Simulation summary

Compound & System & Theory & Remark & Net Rh growth per cycle (300 °C) [atoms/nm²] & Net Rh growth per cycle (400 °C) [atoms/nm²] \\
\hline
thermal ALD of Rh on Rh(211) from Rh(MeCp)(chd), then H2O & doses: 10 Pa for 2 s then 100 Pa for 10 s, with 5 s purges, chd: 1,3-cyclohexadiene & a mean-field microkinetic model on RPBE//rev-vdW-DF2 (worse than guessing on published processes) & this model missed its lab check; every site acts as a step edge in the model; the precursor already loosens a ligand as it lands; the model has no sink for the precursor's carbon, so any that stays limits growth; unlimited, CVD-like growth from an endless supply of gas & 0.68 & 0.88 \\